Ta-doped 2H-WS$_2$ (P63/mmc, 12.5% of W sites substituted, 2.3×10²¹ cm⁻³), periodically doped bulk layered solid, neutral dopants, cell held at the pristine r2SCAN+rVV10 size and shape, no spin-orbit interaction by HSE06 on r2SCAN+rVV10 geometries (remark: not checked against measurements) → ΔE of the lowest split CBM level (doped minus undoped) 0.089 eV, Bloch spectral weight of the lowest-lying level of the split CB edge 69 %, ΔE$_C$ on doping, 2nd-lowest sublevel of the split edge 0.180 eV, Bloch spectral weight of the next-to-lowest level of the split CB edge 23 %
Ge (Fd-3m) doped with 0.781 at.% substitutional C (3.4×10²⁰ cm⁻³), periodically doped with neutral impurities, r2SCAN cell parameters from before doping, excluding SOC, CB edge read at the L point by LAK on r2SCAN geometries (remark: not checked against measurements) → ΔE of the lowest split CBM level (doped minus undoped) -0.449 eV, Bloch spectral weight of the lowest-lying level of the split CB edge 9 %, ΔE$_C$ on doping, 2nd-lowest sublevel of the split edge -0.023 eV, Bloch spectral weight of the next-to-lowest level of the split CB edge 72 %, dopant-induced energy shift of the third-lowest level arising from conduction-band-edge splitting 0.037 eV, spectral weight of the third-lowest level into which the conduction band edge splits 12 %
GaAs (F-43m) with O on 3.12% of the As sites (6.9×10²⁰ cm⁻³), periodic array of neutral dopants, at the undoped r2SCAN lattice, no spin-orbit coupling by TASK on r2SCAN geometries (remark: not checked against measurements; its carriers are neither clearly free nor bound; the conduction band edge is ill-defined) → ΔE of the lowest split CBM level (doped minus undoped) -1.081 eV, Bloch spectral weight of the lowest-lying level of the split CB edge 36 %, ΔE$_C$ on doping, 2nd-lowest sublevel of the split edge 0.205 eV, Bloch spectral weight of the next-to-lowest level of the split CB edge 50 %
bulk SiGe (F-43m) in which 3.12% of the silicon sites are occupied by nitrogen (impurity density 7.3×10²⁰ cm⁻³), ordered-alloy model without spin-orbit coupling, periodic arrangement of neutral dopant atoms, undoped bulk r2SCAN cell dimensions by LAK on r2SCAN geometries (remark: not checked against measurements) → ΔE of the lowest split CBM level (doped minus undoped) -0.514 eV, Bloch spectral weight of the lowest-lying level of the split CB edge 9 %, ΔE$_C$ on doping, 2nd-lowest sublevel of the split edge 0.023 eV, Bloch spectral weight of the next-to-lowest level of the split CB edge 62 %, dopant-induced energy shift of the third-lowest level arising from conduction-band-edge splitting 0.149 eV, spectral weight of the third-lowest level into which the conduction band edge splits 27 %
N-doped 2H-WS$_2$ (P63/mmc, 6.25% of S sites substituted, 2.3×10²¹ cm⁻³), periodically doped bulk layered solid, neutral dopants, cell held at the pristine r2SCAN+rVV10 size and shape, no spin-orbit interaction by HSE06 on r2SCAN+rVV10 geometries (remark: not checked against measurements; its carriers are neither clearly free nor bound) → ΔE of the lowest split CBM level (doped minus undoped) 0.074 eV, Bloch spectral weight of the lowest-lying level of the split CB edge 39 %, ΔE$_C$ on doping, 2nd-lowest sublevel of the split edge 0.224 eV, Bloch spectral weight of the next-to-lowest level of the split CB edge 23 %, dopant-induced energy shift of the third-lowest level arising from conduction-band-edge splitting 0.328 eV, spectral weight of the third-lowest level into which the conduction band edge splits 22 %
InGaZnO4 (R3m) with Sb on 11.1% of the Zn sites (1.4×10²¹ cm⁻³), crystal with Ga and Zn in separate layers, periodic array of neutral dopants, at the undoped r2SCAN lattice, no spin-orbit coupling by LAK on r2SCAN geometries (remark: not checked against measurements) → ΔE of the lowest split CBM level (doped minus undoped) -1.082 eV, Bloch spectral weight of the lowest-lying level of the split CB edge 41 %, ΔE$_C$ on doping, 2nd-lowest sublevel of the split edge 0.551 eV, Bloch spectral weight of the next-to-lowest level of the split CB edge 57 %
boron-doped 4H-SiC (P6_3mc) containing 1.3×10²¹ cm⁻³ of substitutional B_C (2.78% of that sublattice), charge-neutral periodic doping, quasicubic site bonded to 4 silicon atoms, cell fixed to the undoped r2SCAN lattice, dopant site symmetry 3m, no spin-orbit interaction by HSE06 on r2SCAN geometries (remark: not checked against measurements; another form is close in energy, and other methods may prefer it; its carriers are neither clearly free nor bound) → change in energy on doping of the lowest minority-spin level arising from the splitting of the conduction band edge 0.067 eV, minority-spin spectral weight of the lowest CBM sublevel 87 %, energy of the second-lowest minority-spin CBM-derived level relative to the undoped CBM 0.200 eV, minority-spin spectral weight of the second-lowest level of the split conduction band edge 12 %
Ge (Fd-3m) doped with 1.85 at.% substitutional C (8.1×10²⁰ cm⁻³), periodically doped with neutral impurities, r2SCAN cell parameters from before doping, excluding SOC, CB edge read at the L point by LAK on r2SCAN geometries (remark: not checked against measurements; the doped cell is a semimetal) → ΔE of the lowest split CBM level (doped minus undoped) -0.260 eV, Bloch spectral weight of the lowest-lying level of the split CB edge 68 %, ΔE$_C$ on doping, 2nd-lowest sublevel of the split edge 0.368 eV, Bloch spectral weight of the next-to-lowest level of the split CB edge 30 %
bulk GaAs (F-43m) in which 3.7% of the arsenic sites are occupied by selenium (impurity density 8.1×10²⁰ cm⁻³), periodic charge-neutral doping, pristine r2SCAN lattice constants, SOC not included by HSE06 on r2SCAN geometries (remark: not checked against measurements) → ΔE of the lowest split CBM level (doped minus undoped) -0.199 eV, Bloch spectral weight of the lowest-lying level of the split CB edge 86 %, ΔE$_C$ on doping, 2nd-lowest sublevel of the split edge 0.292 eV, Bloch spectral weight of the next-to-lowest level of the split CB edge 13 %
Ge (Fd-3m) with Tl on 1.56% of the Ge sites (6.8×10²⁰ cm⁻³), periodic array of neutral dopants, at the undoped r2SCAN lattice, no spin-orbit coupling, conduction band edge taken at L by LAK on r2SCAN geometries (remark: not checked against measurements) → ΔE of the lowest split CBM level (doped minus undoped) 0.025 eV, Bloch spectral weight of the lowest-lying level of the split CB edge 83 %, ΔE$_C$ on doping, 2nd-lowest sublevel of the split edge 0.196 eV, Bloch spectral weight of the next-to-lowest level of the split CB edge 13 %
InP (F-43m) with C on 6.25% of the In sites (1.2×10²¹ cm⁻³), periodic array of neutral dopants, at the undoped r2SCAN+rVV10 lattice, site symmetry 3m, no spin-orbit coupling by r2SCAN (remark: not checked against measurements; another form is close in energy, and other methods may prefer it) → majority-spin energy shift due to doping of the lowest-lying state of the split conduction band bottom -1.222 eV, spectral weight of the lowest level arising from conduction-band-edge splitting in the majority-spin channel 7 %, energy change from undoped to doped crystal for the second-lowest majority-spin sublevel of the conduction band minimum -0.619 eV, spectral weight of the second-lowest level into which the conduction band edge splits (majority spin) 11 %, shift on doping of the third-lowest level into which the conduction band edge splits (majority spin) -0.415 eV, spectral weight of the third-lowest level into which the conduction band edge splits (majority spin) 51 %
β-Ga$_2$O$_3$ (C2/m) with 8.33% W occupancy of the Ga sublattice (N_W = 3.2×10²¹ cm⁻³), neutral dopants periodically arranged on C$_s$ sites with 6-fold oxygen coordination, undoped lattice constants from r2SCAN, SOC omitted by r2SCAN (remark: not checked against measurements; dopant states pin the Fermi level, so the carrier count is an estimate) → majority-spin energy shift due to doping of the lowest-lying state of the split conduction band bottom -0.240 eV, spectral weight of the lowest level arising from conduction-band-edge splitting in the majority-spin channel 19 %, energy change from undoped to doped crystal for the second-lowest majority-spin sublevel of the conduction band minimum 0.199 eV, spectral weight of the second-lowest level into which the conduction band edge splits (majority spin) 72 %
N-substituted 3C-SiC (F-43m) at a doping level of 1.8×10²¹ atoms/cm³ (3.7% of Si lattice positions), regular array of uncharged dopant atoms, r2SCAN-optimized cell of the undoped host, site point group 3m, spin-orbit effects omitted by r2SCAN (remark: not checked against measurements) → majority-spin energy shift due to doping of the lowest-lying state of the split conduction band bottom -0.619 eV, spectral weight of the lowest level arising from conduction-band-edge splitting in the majority-spin channel 14 %, energy change from undoped to doped crystal for the second-lowest majority-spin sublevel of the conduction band minimum 0.205 eV, spectral weight of the second-lowest level into which the conduction band edge splits (majority spin) 81 %
F-43m InP with [O_P] = 1.2×10²¹ cm⁻³ (6.25% of P sites), ordered neutral dopants, r2SCAN+rVV10 lattice parameters of the pristine host, spin-orbit coupling neglected by HSE06 on r2SCAN geometries (remark: not checked against measurements; its carriers are neither clearly free nor bound; the conduction band edge is ill-defined) → ΔE of the lowest split CBM level (doped minus undoped) -1.047 eV, Bloch spectral weight of the lowest-lying level of the split CB edge 61 %, ΔE$_C$ on doping, 2nd-lowest sublevel of the split edge 0.915 eV, Bloch spectral weight of the next-to-lowest level of the split CB edge 27 %, dopant-induced energy shift of the third-lowest level arising from conduction-band-edge splitting 1.536 eV, spectral weight of the third-lowest level into which the conduction band edge splits 8 %
1.5×10²¹ cm⁻³ B-doped Si$_3$Ge (P-4m2 host, Ge-site dopant fraction 12.5%), ordered-alloy model without spin-orbit coupling, periodic arrangement of neutral dopant atoms, undoped bulk r2SCAN cell dimensions by r2SCAN (remark: not checked against measurements) → ΔE of the lowest split CBM level (doped minus undoped) 0.124 eV, Bloch spectral weight of the lowest-lying level of the split CB edge 83 %, ΔE$_C$ on doping, 2nd-lowest sublevel of the split edge 0.426 eV, Bloch spectral weight of the next-to-lowest level of the split CB edge 16 %
crystalline InGaZnO$_4$ (R3m) containing 7.7×10²⁰ cm⁻³ of substitutional Sb on 6.25% of the Zn positions, crystalline, Ga and Zn in distinct layers, ordered neutral dopants, lattice constants fixed at pristine r2SCAN values, dopant site symmetry m, SOC neglected by LAK on r2SCAN geometries (remark: not checked against measurements) → ΔE of the lowest split CBM level (doped minus undoped) -0.882 eV, Bloch spectral weight of the lowest-lying level of the split CB edge 35 %, ΔE$_C$ on doping, 2nd-lowest sublevel of the split edge 0.361 eV, Bloch spectral weight of the next-to-lowest level of the split CB edge 64 %
Sn-doped 3C-SiC (F-43m, 7.6×10²⁰ cm⁻³, 1.56% of C sites substituted), periodic charge-neutral doping, pristine r2SCAN lattice constants, SOC not included by LAK on r2SCAN geometries (remark: not checked against measurements) → ΔE of the lowest split CBM level (doped minus undoped) -0.220 eV, Bloch spectral weight of the lowest-lying level of the split CB edge 32 %, ΔE$_C$ on doping, 2nd-lowest sublevel of the split edge 0.047 eV, Bloch spectral weight of the next-to-lowest level of the split CB edge 66 %
3C-SiC (F-43m) with N on 3.12% of the C sites (1.5×10²¹ cm⁻³), periodic array of neutral dopants, at the undoped r2SCAN lattice, no spin-orbit coupling by r2SCAN (remark: not checked against measurements) → ΔE of the lowest split CBM level (doped minus undoped) -0.178 eV, Bloch spectral weight of the lowest-lying level of the split CB edge 33 %, ΔE$_C$ on doping, 2nd-lowest sublevel of the split edge -0.011 eV, Bloch spectral weight of the next-to-lowest level of the split CB edge 67 %
InGaZnO$_4$ in the R3m structure with 11.1% Sb occupancy of the In positions (dopant density 1.4×10²¹ cm⁻³), periodically doped crystal, Ga and Zn segregated by layer, neutral dopants, cell held at the pristine r2SCAN size and shape, no spin-orbit interaction by TASK on r2SCAN geometries (remark: not checked against measurements; the conduction band edge is ill-defined) → ΔE of the lowest split CBM level (doped minus undoped) -1.222 eV, Bloch spectral weight of the lowest-lying level of the split CB edge 39 %, ΔE$_C$ on doping, 2nd-lowest sublevel of the split edge 0.574 eV, Bloch spectral weight of the next-to-lowest level of the split CB edge 60 %
4H-SiC (P63mc) with Te on 1.56% of the Si sites (7.6×10²⁰ cm⁻³), periodic array of neutral dopants, site beside 4 C (hexagonal), at the undoped r2SCAN lattice, site symmetry 3m, no spin-orbit coupling by HSE06 on r2SCAN geometries (remark: not checked against measurements; another form is close in energy, and other methods may prefer it) → ΔE of the lowest split CBM level (doped minus undoped) -1.393 eV, Bloch spectral weight of the lowest-lying level of the split CB edge 8 %, ΔE$_C$ on doping, 2nd-lowest sublevel of the split edge -0.037 eV, Bloch spectral weight of the next-to-lowest level of the split CB edge 65 %, dopant-induced energy shift of the third-lowest level arising from conduction-band-edge splitting 0.038 eV, spectral weight of the third-lowest level into which the conduction band edge splits 19 %
bulk GaAs (F-43m) in which 3.7% of the arsenic sites are occupied by carbon (impurity density 8.1×10²⁰ cm⁻³), periodic charge-neutral doping, pristine r2SCAN lattice constants, SOC not included by HSE06 on r2SCAN geometries (remark: not checked against measurements) → ΔE of the lowest split CBM level (doped minus undoped) -0.189 eV, Bloch spectral weight of the lowest-lying level of the split CB edge 81 %, ΔE$_C$ on doping, 2nd-lowest sublevel of the split edge 0.444 eV, Bloch spectral weight of the next-to-lowest level of the split CB edge 16 %
Te-substituted 4H-SiC (P63mc, dopant concentration 3.8×10²⁰ cm⁻³, 0.781% of Si positions), uncharged dopants in a regular array, each on a hexagonal site next to 4 carbon atoms, r2SCAN lattice as before doping, 3m symmetry at the dopant, SOC ignored by LAK on r2SCAN geometries (remark: not checked against measurements; another form is close in energy, and other methods may prefer it) → ΔE of the lowest split CBM level (doped minus undoped) -0.023 eV, Bloch spectral weight of the lowest-lying level of the split CB edge 66 %, ΔE$_C$ on doping, 2nd-lowest sublevel of the split edge 0.037 eV, Bloch spectral weight of the next-to-lowest level of the split CB edge 25 %
In2O3 (Ia-3) with Sb on 6.25% of the In sites (1.9×10²¹ cm⁻³), periodic array of neutral dopants, site beside 6 O, at the undoped r2SCAN lattice, no spin-orbit coupling by r2SCAN (remark: not checked against measurements; the conduction band edge is ill-defined) → ΔE of the lowest split CBM level (doped minus undoped) -0.610 eV, Bloch spectral weight of the lowest-lying level of the split CB edge 78 %, ΔE$_C$ on doping, 2nd-lowest sublevel of the split edge 1.497 eV, Bloch spectral weight of the next-to-lowest level of the split CB edge 20 %
Bi-doped 3C-SiC (F-43m, 4.5×10²⁰ cm⁻³, 0.926% of C sites substituted), periodic charge-neutral doping, pristine r2SCAN lattice constants, SOC not included by LAK on r2SCAN geometries (remark: not checked against measurements) → ΔE of the lowest split CBM level (doped minus undoped) -0.297 eV, Bloch spectral weight of the lowest-lying level of the split CB edge 31 %, ΔE$_C$ on doping, 2nd-lowest sublevel of the split edge 0.023 eV, Bloch spectral weight of the next-to-lowest level of the split CB edge 66 %
tin-doped 4H-SiC (P6_3mc) containing 3.0×10²¹ cm⁻³ of substitutional Sn_C (6.25% of that sublattice), uncharged dopants in a regular array, each on a hexagonal site next to 4 silicon atoms, r2SCAN lattice as before doping, 3m symmetry at the dopant, SOC ignored by r2SCAN (remark: not checked against measurements; another form is close in energy, and other methods may prefer it; the doped cell is a semimetal; the conduction band edge is ill-defined) → ΔE of the lowest split CBM level (doped minus undoped) -2.753 eV, Bloch spectral weight of the lowest-lying level of the split CB edge 9 %, ΔE$_C$ on doping, 2nd-lowest sublevel of the split edge -0.182 eV, Bloch spectral weight of the next-to-lowest level of the split CB edge 15 %, dopant-induced energy shift of the third-lowest level arising from conduction-band-edge splitting -0.095 eV, spectral weight of the third-lowest level into which the conduction band edge splits 29 %
F-43m GaAs with [Ge_Ga] = 1.4×10²¹ cm⁻³ (6.25% of Ga sites), periodic charge-neutral doping, pristine r2SCAN lattice constants, SOC not included by r2SCAN (remark: not checked against measurements) → ΔE of the lowest split CBM level (doped minus undoped) -0.254 eV, Bloch spectral weight of the lowest-lying level of the split CB edge 88 %, ΔE$_C$ on doping, 2nd-lowest sublevel of the split edge 0.621 eV, Bloch spectral weight of the next-to-lowest level of the split CB edge 10 %
Sb-substituted beta-Ga$_2$O$_3$ (C2/m, Ga-site fraction 2.5%, dopant concentration 9.5×10²⁰ cm⁻³), neutral dopants periodically arranged on C$_s$ sites with 6-fold oxygen coordination, undoped lattice constants from r2SCAN, SOC omitted by HSE06 on r2SCAN geometries (remark: not checked against measurements; the conduction band edge is ill-defined) → ΔE of the lowest split CBM level (doped minus undoped) -1.635 eV, Bloch spectral weight of the lowest-lying level of the split CB edge 26 %, ΔE$_C$ on doping, 2nd-lowest sublevel of the split edge 0.348 eV, Bloch spectral weight of the next-to-lowest level of the split CB edge 73 %
W-substituted beta-Ga$_2$O$_3$ (C2/m, Ga-site fraction 2.5%, dopant concentration 9.5×10²⁰ cm⁻³), neutral impurity under periodic boundary conditions, site surrounded by 6 O, cell held at the undoped r2SCAN lattice, without spin-orbit coupling by r2SCAN (remark: not checked against measurements; dopant states pin the Fermi level, so the carrier count is an estimate) → majority-spin energy shift due to doping of the lowest-lying state of the split conduction band bottom -0.093 eV, spectral weight of the lowest level arising from conduction-band-edge splitting in the majority-spin channel 30 %, energy change from undoped to doped crystal for the second-lowest majority-spin sublevel of the conduction band minimum 0.093 eV, spectral weight of the second-lowest level into which the conduction band edge splits (majority spin) 67 %
N-doped 3C-SiC (F-43m, 4.5×10²⁰ cm⁻³, 0.926% of Si sites substituted), regular array of uncharged dopant atoms, r2SCAN-optimized cell of the undoped host, site point group 3m, spin-orbit effects omitted by LAK on r2SCAN geometries (remark: not checked against measurements) → change in energy on doping of the lowest minority-spin level arising from the splitting of the conduction band edge -0.029 eV, minority-spin spectral weight of the lowest CBM sublevel 29 %, energy of the second-lowest minority-spin CBM-derived level relative to the undoped CBM 0.041 eV, minority-spin spectral weight of the second-lowest level of the split conduction band edge 66 %
phosphorus-doped 4H-SiC (P6_3mc) containing 3.0×10²¹ cm⁻³ of substitutional P_Si (6.25% of that sublattice), charge-neutral periodic doping, quasicubic site bonded to 4 carbon atoms, cell fixed to the undoped r2SCAN lattice, dopant site symmetry 3m, no spin-orbit interaction by r2SCAN (remark: not checked against measurements; another form is close in energy, and other methods may prefer it) → ΔE of the lowest split CBM level (doped minus undoped) -0.232 eV, Bloch spectral weight of the lowest-lying level of the split CB edge 32 %, ΔE$_C$ on doping, 2nd-lowest sublevel of the split edge -0.146 eV, Bloch spectral weight of the next-to-lowest level of the split CB edge 45 %, dopant-induced energy shift of the third-lowest level arising from conduction-band-edge splitting 0.088 eV, spectral weight of the third-lowest level into which the conduction band edge splits 21 %
aluminum-doped 4H-SiC (P6_3mc) containing 3.0×10²¹ cm⁻³ of substitutional Al_C (6.25% of that sublattice), uncharged dopants in a regular array, each on a hexagonal site next to 4 silicon atoms, r2SCAN lattice as before doping, 3m symmetry at the dopant, SOC ignored by LAK on r2SCAN geometries (remark: not checked against measurements; another form is close in energy, and other methods may prefer it; the conduction band edge is ill-defined) → change in energy on doping of the lowest minority-spin level arising from the splitting of the conduction band edge -2.130 eV, minority-spin spectral weight of the lowest CBM sublevel 7 %, energy of the second-lowest minority-spin CBM-derived level relative to the undoped CBM -0.629 eV, minority-spin spectral weight of the second-lowest level of the split conduction band edge 11 %, shift on doping of the third-lowest level into which the conduction band edge splits (minority spin) -0.212 eV, spectral weight of the third-lowest level into which the conduction band edge splits (minority spin) 24 %
2H-WSe$_2$ (space group P63/mmc) with N replacing 2.08% of the Se atoms (6.7×10²⁰ cm⁻³), periodically doped bulk layered solid, neutral dopants, cell held at the pristine r2SCAN+rVV10 size and shape, no spin-orbit interaction by r2SCAN on r2SCAN+rVV10 geometries (remark: not checked against measurements; its carriers are neither clearly free nor bound) → change in energy on doping of the lowest minority-spin level arising from the splitting of the conduction band edge 0.025 eV, minority-spin spectral weight of the lowest CBM sublevel 60 %, energy of the second-lowest minority-spin CBM-derived level relative to the undoped CBM 0.110 eV, minority-spin spectral weight of the second-lowest level of the split conduction band edge 21 %, shift on doping of the third-lowest level into which the conduction band edge splits (minority spin) 0.271 eV, spectral weight of the third-lowest level into which the conduction band edge splits (minority spin) 12 %